DFT (r2SCAN) gives an O atom (bonded to 2 In and 1 Ga at 1.86 to 2.11 Å) in InGaZnO4 (amorphous) (undefected host, quenched structure no. 6) (remark: such values missed their lab check; a learned potential made the glass) a quadrupole coupling C_Q of ¹⁷O of 5.87 MHz and a field-gradient asymmetry η of 0.46. HSE06 on r²SCAN geometries gives an O atom (bonded to 2 Ga and 1 Zn; to 1 Ga and 2 Zn without the defect; 2.66 Å from the defect) at an O vacancy holding one H (charge -1; as H on metal; the missing O was bonded to 2 In and 2 Zn; nearest metals In at 1.7 Å, Zn at 1.9 Å, Zn at 2.0 Å, Zn at 2.6 Å and Zn at 3.3 Å) in amorphous indium gallium zinc oxide with an atomic ratio of In:Ga:Zn = 1:1:2 (remark: such values missed their lab check; a learned potential made the glass; it may ionize in a larger cell; metals trap two of the electrons, and in HSE06 such forms are almost never as stable as charge +1; includes a lasting rearrangement of the glass; the sign means little, as η is near 1) a quadrupole coupling C_Q of ¹⁷O of 4.55 MHz. DFT (r2SCAN) predicts that an O atom (bonded to 4 In; 2.92 Å from the defect) at interstitial H (charge +1; as a hydroxyl; nearest metals Zn at 2.4 Å, In at 2.6 Å, Ga at 2.6 Å, In at 2.8 Å and In at 3.1 Å) in amorphous indium gallium zinc oxide with an atomic ratio of In:Ga:Zn = 5:1:3 (remark: such values missed their lab check; a learned potential made the glass) has a quadrupole coupling C_Q of ¹⁷O of -0.79 MHz and a field-gradient asymmetry η of 0.58. LAK on r²SCAN geometries gives an O atom (bonded to 1 In, 1 Ga and 1 Zn; 2.84 Å from the defect) at an O vacancy (charge +2; the missing O was bonded to 1 In and 3 Zn; nearest metals Zn at 2.2 Å, In at 2.3 Å, Zn at 2.5 Å, Zn at 2.5 Å and Zn at 3.4 Å) in amorphous In-Ga-Zn oxide (In:Ga:Zn = 3:1:2) (remark: such values missed their lab check; a learned potential made the glass) a quadrupole coupling C_Q of ¹⁷O of 4.41 MHz. LAK on r²SCAN geometries predicts that an O atom (bonded to 1 Ga and 2 Zn; 3.15 Å from the defect) at an O vacancy holding one H (charge -1; as H on metal; the missing O was bonded to 1 In and 3 Zn; nearest metals Ga at 1.5 Å, In at 1.8 Å, Zn at 2.5 Å, Zn at 2.6 Å and Zn at 3.3 Å) in amorphous In-Ga-Zn oxide (In:Ga:Zn = 1:1:4) (remark: such values missed their lab check; a learned potential made the glass; metals trap two of the electrons, and in HSE06 such forms are almost never as stable as charge +1) has a quadrupole coupling C_Q of ¹⁷O of 4.67 MHz. LAK on r²SCAN geometries predicts that an O atom (bonded to 2 In, 1 Ga and 1 Zn; 2.44 Å from the defect) at interstitial H (charge -1; as H on metal; nearest metals Zn at 1.8 Å, In at 2.0 Å, In at 2.1 Å, Zn at 3.2 Å and In at 3.3 Å) in amorphous indium gallium zinc oxide with an atomic ratio of In:Ga:Zn = 10:1:1 (remark: such values missed their lab check; a learned potential made the glass; usually not the lowest form at this charge; the sign means little, as η is near 1) has a quadrupole coupling C_Q of ¹⁷O of -2.22 MHz. HSE06 on r²SCAN geometries gives an O atom (bonded to 3 In and 1 Zn; 3.59 Å from the defect) at an O vacancy (charge 0; the missing O was bonded to 2 In and 2 Zn; nearest metals Zn at 1.6 Å, Zn at 1.9 Å, In at 2.1 Å, In at 2.5 Å and Ga at 3.4 Å) in amorphous In-Ga-Zn oxide (In:Ga:Zn = 2:1:1) (remark: such values missed their lab check; a learned potential made the glass) a quadrupole coupling C_Q of ¹⁷O of 3.88 MHz. HSE06 on r²SCAN geometries gives an O atom (bonded to 3 Ga; 3.87 Å from the defect) at an O vacancy (charge 0; the missing O was bonded to 3 In; nearest metals In at 1.8 Å, In at 2.0 Å, In at 2.6 Å, Ga at 3.4 Å and Ga at 4.0 Å) in amorphous indium gallium zinc oxide with an atomic ratio of In:Ga:Zn = 1:2:1 (remark: such values missed their lab check; a learned potential made the glass; includes a lasting rearrangement of the glass) a quadrupole coupling C_Q of ¹⁷O of 6.24 MHz. LAK on r²SCAN geometries predicts that an O atom (bonded to 2 Ga and 1 Zn; 3.75 Å from the defect) at interstitial H (charge -1; as a hydroxyl; nearest metals Ga at 2.4 Å, Zn at 2.5 Å, Zn at 2.5 Å, Zn at 2.6 Å and Zn at 3.0 Å) in amorphous Ga-Zn oxide (Ga:Zn = 1:5) (remark: such values missed their lab check; a learned potential made the glass; it may ionize in a larger cell; metals trap two of the electrons, and in HSE06 such forms are almost never as stable as charge +1; includes a lasting rearrangement of the glass) has a quadrupole coupling C_Q of ¹⁷O of 4.48 MHz. LAK on r²SCAN geometries gives an O atom (bonded to 2 In and 1 Ga; 3.29 Å from the defect) at an O vacancy (charge 0; the missing O was bonded to 1 In and 2 Ga; nearest metals Ga at 2.0 Å, In at 2.0 Å, Ga at 2.7 Å, Ga at 3.2 Å and In at 3.5 Å) in amorphous In-Ga oxide (In:Ga = 3:1) (remark: such values missed their lab check; a learned potential made the glass) a quadrupole coupling C_Q of ¹⁷O of 5.79 MHz. HSE06 on r²SCAN geometries predicts that an O atom (bonded to 1 In and 2 Ga; 2.76 Å from the defect) at an O vacancy holding one H (charge -1; as H on metal; the missing O was bonded to 2 In and 1 Ga; nearest metals In at 1.8 Å, In at 2.2 Å, Ga at 2.9 Å, Ga at 3.2 Å and Ga at 3.2 Å) in amorphous In-Ga oxide (In:Ga = 2:1) (remark: such values missed their lab check; a learned potential made the glass; it may ionize in a larger cell; metals trap two of the electrons, and in HSE06 such forms are almost never as stable as charge +1) has a quadrupole coupling C_Q of ¹⁷O of 5.22 MHz. LAK on r²SCAN geometries gives an O atom (bonded to 3 Ga; 3.50 Å from the defect) at an O vacancy holding one H (charge +1; as H on metal; the missing O was bonded to 4 Ga; nearest metals Ga at 1.8 Å, Ga at 2.1 Å, Ga at 2.2 Å, Ga at 2.3 Å and Ga at 3.4 Å) in Ga2O3 (amorphous) (remark: such values missed their lab check; a learned potential made the glass) a quadrupole coupling C_Q of ¹⁷O of 3.32 MHz. LAK on r²SCAN geometries gives an O atom (bonded to 1 In and 3 Zn; 3.89 Å from the defect) at an O vacancy (charge +2; the missing O was bonded to 2 In and 2 Zn; nearest metals In at 2.5 Å, Zn at 2.6 Å, Zn at 2.6 Å, Zn at 2.6 Å and In at 2.7 Å) in amorphous indium gallium zinc oxide with an atomic ratio of In:Ga:Zn = 5:1:6 (remark: such values missed their lab check; a learned potential made the glass) a quadrupole coupling C_Q of ¹⁷O of 2.26 MHz. HSE06 on r²SCAN geometries predicts that an O atom (bonded to 2 In and 1 Ga; 2.74 Å from the defect) at an O vacancy (charge 0; the missing O was bonded to 1 In and 2 Ga; nearest metals Ga at 1.5 Å, In at 1.7 Å, Ga at 2.9 Å, In at 3.0 Å and Zn at 3.2 Å) in amorphous In-Ga-Zn oxide (In:Ga:Zn = 4:2:3) (remark: such values missed their lab check; a learned potential made the glass) has a quadrupole coupling C_Q of ¹⁷O of 5.01 MHz. DFT (r2SCAN) predicts that an O atom (bonded to 2 In and 1 Ga at 1.84 to 2.13 Å) in amorphous indium gallium oxide with an atomic In:Ga ratio of 1:1 (undefected host, quenched structure no. 1) (remark: such values missed their lab check; a learned potential made the glass) has a quadrupole coupling C_Q of ¹⁷O of 5.58 MHz and a field-gradient asymmetry η of 0.66. LAK on r²SCAN geometries gives an O atom (bonded to 2 Ga and 1 Zn at 1.83 to 1.89 Å) in amorphous indium gallium zinc oxide with an atomic ratio of In:Ga:Zn = 1:3:2 (undefected host, quenched structure no. 4) (remark: such values missed their lab check; a learned potential made the glass) a quadrupole coupling C_Q of ¹⁷O of 4.68 MHz. LAK on r²SCAN geometries predicts that an O atom (bonded to 1 In, 1 Ga and 2 Zn at 1.79 to 2.26 Å) in amorphous indium gallium zinc oxide with an atomic ratio of In:Ga:Zn = 3:2:1 (undefected host, quenched structure no. 1) (remark: such values missed their lab check; a learned potential made the glass; the sign means little, as η is near 1) has a quadrupole coupling C_Q of ¹⁷O of -2.40 MHz.